zinc-blende AlP (space group F-43m), interstitial Zn, charge +2 by r2SCAN + T-matrix (remark: not checked against measurements; the defect's scattering is probably a little low; a charged defect's resonance can depend on the cell's size) -> frequency of the lowest phonon-scattering resonance, sharp or broad, determined from scattering phase shifts 3.1 THz
alpha-GaN, calcium–silicon complex (Ca_Ga–Si_Ga), charge +1, spin 1/2, about C1 symmetry by HSE06 -> combined contribution of all calcium atoms to the net spin magnetisation 0.04 electrons, combined contribution of all gallium atoms to the net spin magnetisation -0.02 electrons, combined contribution of all nitrogen atoms to the net spin magnetisation 0.98 electrons, combined contribution of all silicon atoms to the net spin magnetisation 0.00 electrons
Ga vacancy (V_Ga) near the heterojunction of pseudomorphic Al0.5Ga0.5N with GaN(0001), 1.6 Å into the GaN from interface 2, the N face, (000-1), of GaN against Al0.5Ga0.5N, at a site bonded to 4 N by TASK (remark: one site in one model; a broken-symmetry spin state; the same calculation in HSE06 missed its lab check) -> effective Hubbard correlation energy U of the defect at charge 0 0.78 eV
2H-WSe2, tantalum–hydrogen complex (Ta_W–H_i), 2H polytype, at the measured lattice, charge 0, C2v symmetry, local vibrational mode: the highest of 3 by r2SCAN -> harmonic vibrational frequency 1409 cm⁻¹, ω_harm (defect H → D) 998 cm⁻¹
Si2H6(ad) → SiH3SiH2(ad) + H(ad) on RuSi(110) (CsCl prototype, Ru/Si-terminated) with CO precoverage 6.2 nm⁻², 0.97 nm² cell by harmonic transition-state theory on r2SCAN+rVV10//rev-vdW-DF2 (remark: the same calculation in rev-vdW-DF2 missed its lab check on clean surfaces' barriers; an adsorbate has partly split; an adsorbed state may be short-lived; it may split as it lands; the saddle has no imaginary mode on a rigid slab) -> log10 of the rate constant of the forward reaction in s⁻¹ at 200 °C 10.6, log10 of the rate constant of the forward reaction in s⁻¹ at 300 °C 11.2, log10 of the rate constant of the forward reaction in s⁻¹ at 400 °C 11.6
AbA BcB-stacked Janus bilayer MoSSe (S-Mo-Se/Se-Mo-S), under a vertical pressure of 1 GPa, sites lettered from the bottom, anions in capitals by r2SCAN+rVV10 (remark: not checked against measurements) -> valence band maximum at the Γ point with respect to the top-surface vacuum level -6.017 eV, fraction of the VBM probability density in layer 1 from the bottom 44 %, fraction of the VBM probability density in layer 2 from the bottom 56 %, energy of the conduction band bottom at K with the top-side vacuum level set to zero -4.627 eV, projected weight of the lowest-energy conduction band state on layer 1 from the bottom 100 %, projected weight of the lowest-energy conduction band state on layer 2 from the bottom 0.00 %
Ag substituting for one Ti atom at a depth of 5.1 Å in Si/Ti-terminated TiSi(210), axes b < c < a by rev-vdW-DF2 (remark: this method missed its lab check on pure metals) -> Ag-for-Ti substitution energy vs. solid silver and titanium 3.26 eV
H-loss step CH3CCHC* → CH2CCHC* + H* on the ScSi(010) slab (Sc/Si-terminated, bulk cell edges c < a < b) by harmonic transition-state theory on optB88-vdW//rev-vdW-DF2 (remark: the same calculation in rev-vdW-DF2 missed its lab check on barriers) -> log10 of the rate constant of the forward reaction in s⁻¹ at 200 °C 1.9, log10 of the rate constant of the forward reaction in s⁻¹ at 300 °C 3.7, log10 of the rate constant of the forward reaction in s⁻¹ at 400 °C 5.1, lg(k_rev/s⁻¹) at 300 °C, site-normalised, unit coverages 6.5
polar orthorhombic (Pca21) Hf0.5Zr0.5O2 with La on 6.25% of the cation sites, Ce on 3.12% of the cation sites and compensating vacancies on 1.56% of the O sites, stress-free, one quasi-random Zr15Hf14La2CeO63 cell, uniform polarization reversal with oxygen crossing the cation planes, through Pbcm by HSE06 on r2SCAN+rVV10 geometries (remark: not checked against measurements) -> barrier height for polarization switching 164.5 meV per formula unit
4H-SiC, lanthanum substituting for silicon, 4H polytype, quasi-cubic (k) Si site, neutral, 1 unpaired electron, 1e20 defects/cm³ by r2SCAN + T-matrix and Boltzmann transport (remark: this method missed its lab check; leaves out scattering by the defect's spin or reorientation) -> phonon thermal conductivity normal to the c-axis at room temperature 125 W m-1 K-1, lattice thermal conductivity along the c axis at room temperature 113 W m-1 K-1
gas-phase dissociation IrCp(vtms)⁻ (rearranged) → IrCp⁻ + SiMe3(vinyl), vtms: vinyltrimethylsilane by ωB97M-V//ωB97X-D3(BJ) (remark: not checked against measurements) -> ΔE of dissociation at 0 K 3.20 eV
a-InGaZnO (In:Ga:Zn = 1:3:2), Zn atom (neighbours O at 1.90, 1.95, 2.00 and 2.03 Å; nearest metal Zn at 2.88 Å; 3.94 Å from the defect) at interstitial H (charge +1; as a hydroxyl; nearest metals Zn at 2.3 Å, Ga at 2.3 Å, Zn at 2.8 Å, Ga at 2.9 Å and Ga at 3.0 Å) by r2SCAN (remark: not checked against measurements; a learned potential made the glass; includes a lasting rearrangement of the glass; without the cell's charged background, about 0.2 eV higher per unit of positive charge; with the core hole its sign may differ) -> Zn 1s binding energy shift in the initial-state approximation, relative to the Zn mean in the pristine film 0.37 eV, ΔEB(Zn 1s, initial state) with respect to the same site in the defect-free cell 0.33 eV
C on Si's site near the interface of Al2O3 on 4H-SiC(0001), 1.0 Å into the 4H-SiC from interface 1, the Si face, (0001), of 4H-SiC against Al2O3, at a site bonded to 3 C + 1 O by r2SCAN (remark: one site in one model; includes a wider rearrangement of the stack; not converged with the cell's size; an unsure charge correction; the same calculation in HSE06 missed its lab check) -> effective Hubbard correlation energy U of the defect at charge -1 -1.78 eV
interstitial H near the SiO2/Si(001) interface, 0.5 Å into the Si from interface 1, bonded to 1 O at charge +1, bonded to 1 Si at charge -1, Fermi level at the VBM of Si, against H2 molecules by HSE06 (remark: one site in one model; its depth differs with its charge; not checked against measurements) -> formation energy (q = +1) 0.71 eV, formation energy (q = -1) 2.21 eV
amorphous Ga-Zn oxide (Ga:Zn = 2:1), Ga atom (bonded to 5 O; 3.57 Å from the defect) at an O vacancy (charge +2; the missing O was bonded to 2 Ga and 1 Zn; nearest metals Zn at 1.9 Å, Ga at 1.9 Å, Ga at 3.0 Å, Zn at 3.3 Å and Ga at 3.5 Å) by HSE06 on r2SCAN geometries (remark: such values missed their lab check; a learned potential made the glass) -> ⁷¹Ga quadrupole coupling C_Q (eQV_zz/h) 16.5 MHz
amorphous oxide of In and Ga in the atomic ratio 1:1, O atom (bonded to 3 In and 1 Ga; 3.20 Å from the defect) at an O vacancy holding two H (charge +2; as one H on metal and a hydroxyl; the missing O was bonded to 2 In and 1 Ga; nearest metals Ga at 1.8 Å, In at 2.3 Å, In at 2.9 Å, In at 3.7 Å and Ga at 3.7 Å) by HSE06 on r2SCAN geometries (remark: such values missed their lab check; a learned potential made the glass; the sign means little, as η is near 1) -> ¹⁷O quadrupole coupling constant (C_Q) 1.49 MHz
NbB2 (space group P6/mmm), Ga migration by the vacancy mechanism, on Nb's site, paired with a vacancy of Nb by optB86b-vdW on r2SCAN geometries (remark: the same calculation in r2SCAN missed its lab check) -> Q at fixed vacancy concentration 4.18 eV
Si (space group Fd-3m, #227), cleavage along a (111) plane decorated with H interstitials, 3.9 H per nm² or 1 per 2 primitive cells of the plane, neutral cell, cut between atomic planes 2.36 Å apart, with H in the crystal before cleaving by r2SCAN (remark: estimated from the stress that remains) -> length increase ΔL perpendicular to the sheet 0.37 angstrom
β-Si3N4(0001) (clean, reconstructed surface), one impact of a neutral 50 eV Ar atom, incident at 75° from the normal, on a line that passes 0.98 Å from N at the top and 1.38 Å from Si 0.6 Å below the top, slab at 0 K by r2SCAN molecular dynamics (remark: not checked against measurements; one trajectory, not a mean) -> reflected Ar kinetic energy 37.64 eV, Ar energy retention on reflection 75.3 %, final polar angle of the scattered Ar atom relative to the surface normal 75 degrees, scattering angle θ of reflected argon (from the direction of incidence) 31 degrees
amorphous oxide of In and Zn in the atomic ratio 2:1, O atom (neighbours In at 2.13 Å (which has 6 O), In at 2.13 Å (4 O), In at 2.17 Å (5 O), In at 2.39 Å (6 O); 2.36 Å from the defect) at an O vacancy (charge 0; the missing O was bonded to 3 In; nearest metals In at 1.6 Å, In at 2.0 Å, In at 2.1 Å, Zn at 3.6 Å and Zn at 3.6 Å), 1 eV broadening, energy scale calibrated to ZnO's measured peak by LAK with a full core hole on r2SCAN geometries (remark: such values missed their lab check; a learned potential made the glass) -> O K-edge absorption onset at a cross section of 0.25 Mb 530.66 eV, spectral centroid Ec of the oxygen K-edge absorption in the range 528 to 548 eV 538.09 eV, energy of the 1st of 2 peaks in the oxygen K-edge X-ray absorption spectrum 534.2 eV, O K-edge NEXAFS peak energy (2nd peak out of 2) 538.7 eV
an O vacancy near the interface of SiO2 on Si0.75Ge0.25(110) strained to Si, 2.4 Å into the amorphous SiO2 from interface 1, at a site bonded to 2 Si by HSE06 (remark: one site in one model; a metastable level; not converged with the cell's size; this method missed its lab check; includes rebonding) -> 1D configuration coordinate offset ΔQ, charge states +2/+1 10.8 amu^½ Å
fluorine at the symmetric [-111] tilt boundary Σ7 (321) of fcc iridium, substituting for Ir, 3.62 solute atoms per nm² by PBEsol+SOC + Landauer transport (remark: the same calculation in r2SCAN missed its lab check on pure metals' clean boundaries; the solute changed the boundary's structure; may not be converged) -> increase in resistance-area product over the clean boundary 0.111 fΩ m², ASR (area-specific resistance) 0.855 fΩ m², mean electron reflection probability 62.0 %, Landauer conductance per unit area 0.7256 ×10¹⁵ S/m²
amorphous In-Ga-Zn oxide (In:Ga:Zn = 10:1:1), Ga atom (bonded to 4 O; 2.41 Å from the defect) at interstitial H (charge -1; as a hydroxyl; nearest metals Ga at 2.4 Å, In at 2.6 Å, In at 2.7 Å, In at 2.7 Å and In at 3.2 Å) by r2SCAN (remark: such values missed their lab check; a learned potential made the glass; metals trap two of the electrons, and in HSE06 such forms are almost never as stable as charge +1; includes a lasting rearrangement of the glass) -> ⁷¹Ga quadrupole coupling C_Q (eQV_zz/h) -20.4 MHz, ηQ 0.56
an intermediate of the gas-phase protolysis W(NH2)3Cl2 + NH3 → W(NH2)4Cl + HCl, doublet, whose only reacting bonds are the old H-N and the new W-N, off the path by ωB97X-D3(BJ) -> entropy minus the summed entropies of the isolated reactants, all at 1 bar and 298 K -151.6 J/(mol K), sum of Hirshfeld atomic charges Σq over the fragment from reactant 1 -0.19 e, excess of spin-up over spin-down electrons on the first reactant's atoms 0.97